{"compound": "TlCuHfSe3", "space_group": "Cmcm, No. 63", "system": "temperature: 300", "method": "Boltzmann equation in the hybrid HSE06", "directionally averaged HSE06 κ_L at 300 K [W/mK]": 0.76, "smallest eigenvalue of κ_lat (HSE06, phonon BTE, T = 300 K) [W/mK]": 0.28, "ratio of κ_L along the most conductive direction to that along the least conductive at 300 K (Boltzmann transport, HSE06)": 4.05, "avg. phonon linewidth/frequency (300 K, BTE, HSE06) [%]": 6.81, "ratio of coherences' conductivity κ_C to total lattice thermal conductivity at 300 K (Boltzmann equation, HSE06) [%]": 19.79}
{"compound": "Na2CaNb3N6", "space_group": "C2/m", "method": "DFT (PBEsol)", "volume [Å³/atom]": 11.7}
{"compound": "Ba2Sr(BO3)2", "space_group": "C2/c", "method": "r2SCAN0", "volume [Å³/atom]": 15.2}
{"compound": "NaZn9Ga2", "space_group": "I41/amd, No. 141", "system": "(100) facet", "method": "DFT (r2SCAN)", "surface formation energy [J m-2]": 0.76}
{"compound": "Cd4ZnTe5", "space_group": "R3m, No. 160", "method": "r2SCAN+rVV10", "density ρ [g/cm3]": 5.75, "E_hull (compound itself excluded from the hull) [meV atom⁻¹]": 14, "cohesion energy [eV per atom]": 2.46}
{"compound": "CdWN2", "space_group": "P63mc, No. 186", "system": "no spin", "method": "r2SCAN+rVV10", "volume [Å³/atom]": 11.9}
{"compound": "CuBe6", "space_group": "R-3, No. 148", "method": "DFT (r2SCAN)", "shear modulus μ [GPa]": 93, "E [GPa]": 228}
{"compound": "Li12Mg5Al12", "space_group": "I-43m, No. 217", "method": "r2SCAN, from the optical spectrum", "plasma frequency of the conduction electrons [eV]": 2.93}
{"compound": "Ge4SbTe4", "space_group": "P3m1", "system": "temperature: 300, bands: hse06, carriers: electrons, doping: 19", "method": "r2SCAN's bands fitted to HSE06's (with spin-orbit coupling)", "band-gap energy of the bands employed, from HSE06 with spin-orbit coupling (SOC) [eV]": 0.18}
{"compound": "GaSeCl", "space_group": "P3m1, No. 156", "method": "HSE06+D3", "net spin moment [μB per atom]": 0.00}
{"compound": "LiAl4O5(OH)3", "space_group": "Pm", "method": "DFT (r2SCAN)", "maximum electromechanical coupling coefficient k_t² [%]": 6.4, "piezoelectric charge coefficient d_33 along the direction of its maximum [pC/N]": 4.7, "piezoelectric coefficient e_33 along the direction of its maximum [C m⁻²]": 1.21, "largest transverse piezoelectric stress coefficient e31,f of a film clamped in plane [C m⁻²]": 0.50, "g_33,max [mV m/N]": 58.5, "highest thin-film figure of merit for energy harvesting (e31,f²/ε) [GPa]": 3.1}
{"compound": "CsLaCd2Te2S2", "space_group": "R-3m", "system": "bands: hse06, direction: fastest, kelvin: 300, field: 100, length: 50", "method": "ensemble Monte Carlo (on r2SCAN's valleys corrected by HSE06)", "electron ⟨v⟩ over the first 50 nm travelled at F = 100 kV/cm [10⁷ cm/s]": 1.86, "Monte Carlo electron mobility along the field [cm² V⁻¹ s⁻¹]": 300}
{"compound": "W2MoReC4", "space_group": "Amm2, No. 38", "method": "DFT (r2SCAN)", "net spin moment [μB per atom]": 0.00}
{"compound": "ThPtSi3", "space_group": "I4mm, No. 107", "method": "DFT (r2SCAN)", "heat of formation [eV per atom]": -0.78}
{"compound": "AlCP2N3", "space_group": "P21/m, No. 11", "method": "DFT (r2SCAN)", "density ρ [g/cm3]": 3.22, "cohesion energy [eV per atom]": 5.23}
{"compound": "PbLa2S4", "space_group": "I-42d, No. 122", "method": "hybrid DFT (HSE06)", "assured electron density-of-states effective mass (HSE06) [m_0]": 1.04, "smallest vertical energy difference, up to 5 eV, between the electron band and the next band near the conduction band edge in HSE06 [eV]": 0.54, "HSE06 limited electron DOS mass [m_0]": 1.04}